DFT results

According to r²SCAN, Li₄RhSbO₆ (C2, no. 5) has a Li-projected ⟨ωph⟩ of 321 1/cm, a Rh-projected ⟨ωph⟩ of 261 1/cm, a Sb-projected ⟨ωph⟩ of 237 1/cm and an O-projected ⟨ωph⟩ of 448 1/cm.
According to r²SCAN+SOC, Cu₃VTe₂Se₂ (Cmm2, no. 35) (remark: The undoped crystal's own electrons and holes change the coefficient by 10 μV/K or more up to 10¹⁸ per cm³ at 600 K and up to 10¹⁹ at 900 K, and the second set's often at heavier doping and lower temperature too. Those values hang on the gap, and on giving electrons and holes the same relaxation time. r2SCAN usually makes a gap too narrow) has a thermoelectric power of the undoped crystal parallel to the a axis at 600 K of 393 μV/K, a thermoelectric power of the undoped crystal parallel to the a axis at 900 K of 288 μV/K, a Sb (undoped, 600 K) of 361 μV/K, a Sb (undoped, 900 K) of 312 μV/K, an intrinsic Seebeck coefficient along the c axis at 600 K of 379 μV/K and an intrinsic Seebeck coefficient along the c axis at 900 K of 284 μV/K.
At the r²SCAN level, BaIr4S8 (C2/m) shows an atomic volume of 18.5 Å3/atom.
At the r²SCAN+SOC level, WSeS (P-3m1) (remark: The undoped crystal's own electrons and holes change the coefficient by 10 μV/K or more up to 10¹⁸ per cm³ at 900 K, and the second set's often at heavier doping and lower temperature too. Those values hang on the gap, and on giving electrons and holes the same relaxation time. r2SCAN usually makes a gap too narrow. HSE06 gives these bands a gap of 1.33 eV) shows a thermoelectric power of the undoped crystal parallel to the a axis at 600 K of -101 μV/K, a thermoelectric power of the undoped crystal parallel to the a axis at 900 K of -77 μV/K, an intrinsic Seebeck coefficient along the c axis at 600 K of -560 μV/K and an intrinsic Seebeck coefficient along the c axis at 900 K of -464 μV/K.